Compound	System	Theory	Remark	Result
gaseous Co(SiCl3)	name: (trichlorosilyl)cobalt	ωB97M-V//ωB97X-D3(BJ)	a ground state's spin is unsure; spin-contaminated	energy change of the anion on relaxation from the neutral geometry -0.08 eV
gaseous MoCp2Br	name: bromobis(cyclopentadienyl)molybdenum	ωB97M-V//ωB97X-D3(BJ)	-	energy change of the anion on relaxation from the neutral geometry -0.25 eV
gaseous RuF(NH2)	name: amidofluororuthenium	ωB97M-V//ωB97X-D3(BJ)	-	energy change of the anion on relaxation from the neutral geometry -0.08 eV
gaseous Ta(OEt)	name: ethoxotantalum	ωB97M-V//ωB97X-D3(BJ)	-	energy change of the anion on relaxation from the neutral geometry -0.24 eV
gaseous PtH	name: platinum monohydride	ωB97M-V//ωB97X-D3(BJ)	-	energy change of the anion on relaxation from the neutral geometry 0.00 eV
gaseous GeCl3(OiPr)	name: trichloro(isopropoxy)germane	ωB97M-V//ωB97X-D3(BJ)	-	energy change of the anion on relaxation from the neutral geometry -1.50 eV
gaseous LaH	name: lanthanum monohydride	ωB97M-V//ωB97X-D3(BJ)	spin-contaminated	energy change of the anion on relaxation from the neutral geometry -0.02 eV
gaseous SnCl3(NiPr2)	name: trichloro(diisopropylamido)tin	ωB97M-V//ωB97X-D3(BJ)	-	energy change of the anion on relaxation from the neutral geometry -1.43 eV
gaseous RhF(NH2)	name: amidofluororhodium	ωB97M-V//ωB97X-D3(BJ)	a ground state's spin is unsure	energy change of the anion on relaxation from the neutral geometry -0.11 eV
gaseous TaEtCl3	name: trichloro(ethyl)tantalum	ωB97M-V//ωB97X-D3(BJ)	a ground state's spin is unsure	energy change of the anion on relaxation from the neutral geometry -0.28 eV
gaseous IrF3(OH)	name: trifluoro(hydroxo)iridium	ωB97M-V//ωB97X-D3(BJ)	-	energy change of the anion on relaxation from the neutral geometry -0.32 eV
gaseous Bi(NMe2)	name: (dimethylamido)bismuth	ωB97M-V//ωB97X-D3(BJ)	a ground state's spin is unsure	energy change of the anion on relaxation from the neutral geometry -0.06 eV
gaseous Y(EtCp)2	name: bis(ethylcyclopentadienyl)yttrium	ωB97M-V//ωB97X-D3(BJ)	spin-contaminated	energy change of the anion on relaxation from the neutral geometry -0.09 eV
gaseous CrCl3	name: chromium trichloride	ωB97M-V//ωB97X-D3(BJ)	-	energy change of the anion on relaxation from the neutral geometry -0.71 eV
gaseous Co(allyl)	name: (allyl)cobalt	ωB97M-V//ωB97X-D3(BJ)	a ground state's spin is unsure	energy change of the anion on relaxation from the neutral geometry -0.03 eV
gaseous MoOS2	name: oxodisulfidomolybdenum	ωB97M-V//ωB97X-D3(BJ)	-	energy change of the anion on relaxation from the neutral geometry -0.36 eV
gaseous V(NMe2)2	name: bis(dimethylamido)vanadium	ωB97M-V//ωB97X-D3(BJ)	a ground state's spin is unsure; spin-contaminated	energy change of the anion on relaxation from the neutral geometry -0.11 eV
gaseous Mo(CO)2(CNMe)	name: dicarbonyl(methyl isocyanide)molybdenum	ωB97M-V//ωB97X-D3(BJ)	-	energy change of the anion on relaxation from the neutral geometry -0.17 eV
gaseous RhBr3	name: rhodium tribromide	ωB97M-V//ωB97X-D3(BJ)	a ground state's spin is unsure	energy change of the anion on relaxation from the neutral geometry -1.04 eV
gaseous Co(MeCp)(CO)	name: carbonyl(methylcyclopentadienyl)cobalt	ωB97M-V//ωB97X-D3(BJ)	spin-contaminated; an electronic state is unsure	energy change of the anion on relaxation from the neutral geometry -0.39 eV
gaseous MoMe3	name: trimethylmolybdenum	ωB97M-V//ωB97X-D3(BJ)	a ground state's spin is unsure; spin-contaminated	energy change of the anion on relaxation from the neutral geometry -0.12 eV
gaseous PdF3	name: palladium trifluoride	ωB97M-V//ωB97X-D3(BJ)	-	energy change of the anion on relaxation from the neutral geometry -0.40 eV
gaseous RuOF3	name: trifluorooxoruthenium	ωB97M-V//ωB97X-D3(BJ)	a ground state's spin is unsure	energy change of the anion on relaxation from the neutral geometry -0.58 eV
gaseous MoCp2Me	name: bis(cyclopentadienyl)(methyl)molybdenum	ωB97M-V//ωB97X-D3(BJ)	-	energy change of the anion on relaxation from the neutral geometry -0.13 eV
gaseous YCl3(C2H4)	name: trichloro(ethylene)yttrium	ωB97M-V//ωB97X-D3(BJ)	-	energy change of the anion on relaxation from the neutral geometry -0.89 eV
gaseous Rh(PH3)	name: (phosphine)rhodium	ωB97M-V//ωB97X-D3(BJ)	a ground state's spin is unsure; more diffuse functions might bind the anion more	energy change of the anion on relaxation from the neutral geometry -0.03 eV
gaseous In(NMe2)	name: (dimethylamido)indium	ωB97M-V//ωB97X-D3(BJ)	more diffuse functions might bind the anion more	energy change of the anion on relaxation from the neutral geometry -0.05 eV
gaseous YF	name: yttrium monofluoride	ωB97M-V//ωB97X-D3(BJ)	more diffuse functions might bind the anion more	energy change of the anion on relaxation from the neutral geometry -0.04 eV
gaseous Hf(SH)	name: (sulfanyl)hafnium	ωB97M-V//ωB97X-D3(BJ)	the neutral has a lower form	energy of the rearranged anion minimum relative to the vertically formed anion -2.27 eV
gaseous CrOBr2	name: dibromooxochromium	ωB97M-V//ωB97X-D3(BJ)	-	energy change of the anion on relaxation from the neutral geometry -0.42 eV
gaseous RuF(OH)	name: fluoro(hydroxo)ruthenium	ωB97M-V//ωB97X-D3(BJ)	-	energy change of the anion on relaxation from the neutral geometry -0.13 eV
gaseous PdI	name: palladium monoiodide	ωB97M-V//ωB97X-D3(BJ)	-	energy change of the anion on relaxation from the neutral geometry -0.01 eV